When SiHF3/C54-TiSi2(131) (Si/Ti-terminated, axis convention a < b < c) is calculated with optB88-vdW//rev-vdW-DF2 (remark: the same calculation in rev-vdW-DF2 missed its lab check; some starts fell apart, so it may be short-lived), the adsorption energy (negative if bound) is -1.32 eV and the formation energy (against HF(g), SiH4(g) and H2(g)) is -5.39 eV. When an isolated system of one neutral phosphorus atom and one neutral arsenic atom (lowest electronic state found, head-on collision, vs. center-of-mass energy) is calculated with scalar-relativistic Hartree-Fock (remark: not checked against measurements), the distance of closest approach (at 1000 eV) is 0.500 Å and the distance of closest approach (at 3000 eV) is 0.329 Å. We ran rev-vdW-DF2 on *MoO2F2 + *Zn → *MoO2F + *ZnF on Mo(110) (remark: this method missed its lab check; the saddle is only one stage's, and another may be higher; a lower path, on which other bonds change too, may exist; the barrier may be too low, as DFT didn't follow the whole path; DFT didn't follow the whole path) and found that its activation barrier from the separately adsorbed reactants is 0.92 eV. We ran rev-vdW-DF2 on graphene-supported Re_3 cluster (adsorbed without reacting with the surface) (remark: the same calculation in r2SCAN+rVV10 missed its lab check; the flat form isn't level) and found that its energy of the heaped or upright form less the flat-lying form is -0.60 eV. We ran PBE0-D3(BJ)//ωB97X-D3(BJ) on the gas-phase dissociative electron attachment e⁻ + SiH3Me → SiH2Me⁻ + H (remark: not checked against measurements) and found that its thermochemical threshold energy at 0 K is 2.72 eV. When gaseous tBuCl⁺ (doublet, cation of: tert-butyl chloride) is calculated with ωB97X-D3(BJ) (remark: the ion is at best metastable), the least positive Hirshfeld charge on one CH3 group is 0.16 e, the most positive Hirshfeld charge on one CH3 group is 0.27 e, the Hirshfeld charge on the C atom that bears no H is 0.08 e, the Hirshfeld charge on the Cl atom is 0.34 e, the lowest Hirshfeld spin population on one CH3 group is 0.04 and the highest Hirshfeld spin population on one CH3 group is 0.27. When dissociative electron attachment to gas-phase RhHCl yielding RhH⁻ + Cl is calculated with PBE0-D3(BJ)//ωB97X-D3(BJ) (remark: not checked against measurements), the thermochemical threshold energy at 0 K is 2.37 eV. We ran LAK on r²SCAN geometries on an O atom (bonded to 2 Ga and 1 Zn; to 1 In, 2 Ga and 1 Zn without the defect; 1.97 Å from the defect) at interstitial H (charge -1; as a hydroxyl; nearest metals Ga at 2.4 Å, Ga at 2.7 Å, In at 2.7 Å, Ga at 2.8 Å and Ga at 3.1 Å) in amorphous InGaZnO_x (In/Ga/Zn molar ratio 2/1/1) (remark: such values missed their lab check; a learned potential made the glass; the structure isn't a minimum in HSE06; it may ionize in a larger cell; metals trap two of the electrons, and in HSE06 such forms are almost never as stable as charge +1) and found that its quadrupole coupling C_Q of ¹⁷O is 3.71 MHz. We ran PBE0-D3(BJ)//ωB97X-D3(BJ) on the gas-phase dissociation SiF(OEt) → Si(OEt) + F (remark: not checked against measurements) and found that its bond dissociation energy at 0 K is 6.29 eV. We ran ωB97X-D3(BJ) on the gas-phase abstraction Ir(EtCp)(chd) + OH → Ir(cyclo[C(CH2CH2)CHCHCHCH])(chd) + H2O (chd: 1,3-cyclohexadiene) and found that its C-H distance (reacting bond in the first reactant) is 1.10 Å, its C-H Mayer bond order (reacting bond in the first reactant) is 0.97, its Hirshfeld charge on the Ir in the first reactant is 0.15 e and its Hirshfeld charge on the C at the reaction site in the first reactant is -0.12 e. When isopropoxodimethylaluminium adsorbed on bare (100) face of TiN (1.16 nm² supercell) is calculated with optB88-vdW//r²SCAN+rVV10 (remark: not checked against measurements), the molecular adsorption energy (negative if bound) is -2.65 eV. We ran optB88-vdW//rev-vdW-DF2 on AlClI2 adsorbed on Al-terminated Al3Ta(110) (remark: the same calculation in rev-vdW-DF2 missed its lab check) and found that its adsorption energy (negative if bound) is -2.53 eV and its formation energy (against Al(s), HCl(g), HI(g) and H2(g)) is -5.58 eV. When the reaction Sc (adatom) + Ga (top layer) → Sc (top layer) + Ga (adatom) (an adatom's exchange into the top layer) on clean GaN (11-20) facet (1.14 nm² surface cell) is calculated with RPBE//r²SCAN+rVV10 (remark: not checked against measurements), the activation barrier (from an intermediate) is 0.05 eV and the reverse barrier is 1.87 eV. When an O atom (bonded to 1 In, 1 Ga and 2 Zn; 3.32 Å from the defect) at interstitial H (charge -1; as a hydroxyl; nearest metals Zn at 2.3 Å, Zn at 2.6 Å, Zn at 2.6 Å, In at 2.7 Å and Zn at 2.9 Å) in a-InGaZnO4 model prepared by cooling at 3 K/ps is calculated with LAK on r²SCAN geometries (remark: such values missed their lab check; a learned potential made the glass; metals trap two of the electrons, and in HSE06 such forms are almost never as stable as charge +1; includes a lasting rearrangement of the glass), the quadrupole coupling C_Q of ¹⁷O is 2.33 MHz. We ran HSE06 on a C dangling bond (backed by three Si, a C adatom over a second-layer C) with N in place of the C near the interface of SiO2 on the polar faces of 4H-SiC (0.4 Å deep in amorphous SiO2 measured from interface 1, SiO2 on the (0001) Si face of 4H-SiC) (remark: one site in one model) and found that its net spin moment (charge state -2) is 0.00 μB, its length of the N atom's shortest bond, to Si (charge state -2) is 1.788 Å and its intrinsic atomic orbital (IAO) charge of the N atom (charge state -2) is -1.05 e. When a surface Si atom (bonded to 3 N, and to O of the adsorbate; 2.3 Å below the adsorbate-free surface's top heavy atom) beside reacted Mo(CO)6 (turned into C6H2MoNO6 (with NH2 from the slab, on Si)) on amorphous Si3N4 surface with 4.3 NH2 and 4.3 NH groups per nm² (adsorption density 0.86 nm⁻²) is calculated with r²SCAN on r²SCAN+rVV10 geometries (remark: one small patch, and a learned potential made the glass; the surface is metastable, as it has a lower form; other products may be lower), the Bader charge of Si (ground state) is 3.13 e and the Bader charge of Si (with the core hole, counting its charge) is 3.20 e.